When a Si atom (bonded to 3 H and Si; 2.1 Å above the adsorbate-free surface's top heavy atom) of intact adsorbed Si2H6 on clean β-Si$_3$N$_4$(0001) surface (coverage 0.67 per nm²) is calculated with r²SCAN ΔSCF on r²SCAN+rVV10 geometries (remark: its lab check passed, but had no case like this; the surface is metastable, as it has a lower form; at best metastable, as a reacted form is lower), the Si 2p3/2 binding energy (referenced to the vacuum level of the adsorbate-free surface, calibrated to one measured line) is 106.71 eV, the binding energy offset of the silicon 2p3/2 photoemission peak from the substrate's own peak is -0.10 eV, the ΔBE_initial(Si 2p3/2) vs. substrate peak is 0.00 eV and the final-state contribution to the Si 2p3/2 core-level shift relative to the substrate peak is -0.10 eV.